Crystal, Symmetry, Theory, Result
AlBiIn2Se6, "C2/c, no. 15", r²SCAN+rVV10 shifted to the HSE06 gap, computed blueshift of the absorption onset from the bandgap 0.39 eV; absorption threshold for vertical transitions at α = 10 μm⁻¹ 2.59 eV; 589 nm absorption coefficient due to k-conserving transitions 0.12 per μm; η_max of an ideal 0.5 μm thick solar cell (direct transitions only) 14.6 %
CaGaLaPd, "F-43m, no. 216", DFT-r2SCAN, atomic volume 24 A^3/atom
AlPd2SbZr2, "I-42d, no. 122", DFT-r2SCAN, electron effective mass in the ab plane 0.62 m_0; conduction-band effective mass along c 0.83 m_0
LiMgPtSc, "F-43m, no. 216", DFT-r2SCAN, optical absorption per unit volume of a small spherical particle in water between 400 and 700 nm 19 μm²/μm³; optical absorption per unit volume of a small spherical particle in water between 700 and 1350 nm 9.3 μm²/μm³
Sr2Tc2Ge2N, C2/m, DFT-r2SCAN, nearest-neighbour Tc–N distance 1.89 Å; nearest-neighbour Tc–Ge distance 2.48 Å; nearest-neighbour Sr–N distance 2.83 Å
KNa2SbSe4, "I-42m, no. 121", r²SCAN+rVV10, nearest-neighbour Sb–Se distance 2.49 Å; nearest-neighbour Na–Se distance 2.85 Å; nearest-neighbour K–Se distance 3.51 Å
Ag2Ga5Zn, "C2/m, no. 12", DFT-r2SCAN, interband imaginary permittivity ε″ at 0.5 eV 140; interband imaginary permittivity ε″ at 0.75 eV 71; interband imaginary permittivity ε″ at 1 eV 55; interband imaginary permittivity ε″ at 1.25 eV 41; interband imaginary permittivity ε″ at 1.5 eV 38; interband imaginary permittivity ε″ at 2 eV 24
B4CrMg, "I-4m2, no. 119", DFT-r2SCAN, nearest-neighbour B–B distance 1.69 Å; nearest-neighbour Cr–B distance 2.28 Å; nearest-neighbour Mg–B distance 2.34 Å
CuYZr, "Cmcm, no. 63", DFT-r2SCAN, interband imaginary permittivity ε″ at 0.5 eV 83; interband imaginary permittivity ε″ at 0.75 eV 58; interband imaginary permittivity ε″ at 1 eV 41; interband imaginary permittivity ε″ at 1.25 eV 30; interband imaginary permittivity ε″ at 1.5 eV 24; interband imaginary permittivity ε″ at 2 eV 18
F6MgNiTl2, "Fm-3m, no. 225", r²SCAN+U, energy above the convex hull 4 meV atom⁻¹; theoretical density 7.38 g cm⁻³; ΔHf (incl. SOC) -2.587 eV/atom
BaBr5Rb2Tl, "Cmc21, no. 36", r²SCAN+rVV10, Bader volume averaged over Rb sites 30.5 Å3; Bader volume averaged over Tl sites 34.4 Å3; Bader volume averaged over Ba sites 28.3 Å3; Bader volume averaged over Br sites 45.2 Å3
InPt2Sn2, "P63/mmc, no. 194", DFT-r2SCAN, optical reflectivity R at 450 nm 59 %; optical reflectivity R at 550 nm 54 %; optical reflectivity R at 633 nm 54 %; optical reflectivity R at 650 nm 55 %
Cu2Rb2Te4Zr, "C222, no. 21", r²SCAN+rVV10, formation energy per atom -0.9 eV/atom
Au2CNTa4, "P-3m1, no. 164", DFT-r2SCAN, density of states at the Fermi energy 0.43 per eV per atom
AlMg2PaS6, "R3, no. 146", DFT-r2SCAN, atomic volume 21 A^3/atom
Ba3CaNi, "Pm-3m, no. 221", DFT-r2SCAN, modulus of rigidity 9.7 GPa; modulus of elasticity 24.1 GPa; lateral contraction ratio ν 0.24; theoretical density 3.55 g cm⁻³; bulk modulus 15.5 GPa; universal anisotropy index A^U 0.05